DFT results

bare W(100) surface, one impact of a neutral 25 eV He atom, 0 K slab, normal-incidence trajectory whose line lies 1.86 Å and 1.91 Å from two W atoms at the top | r2SCAN molecular dynamics (remark: one trajectory, not a mean) | He projectile depth at deepest penetration (from the topmost host atom, positive downward): 8.85 angstrom | closest-approach distance r_min of the projectile to any tungsten atom: 1.04 angstrom | max. recoil KE of any W slab atom: 1.69 eV
6-atom Rh cluster on β-Si3N4(10-10) with 4.5 NH2 and 4.5 NH per nm², most stable configuration found, no reaction with the surface | HSE06+D3(BJ)//r2SCAN+rVV10 (remark: the same calculation in r2SCAN+rVV10 missed its lab check; an atom lies within the surface; may include a change of the surface itself) | energy released per atom when isolated adatoms aggregate into the cluster (positive if exothermic): 1.13 eV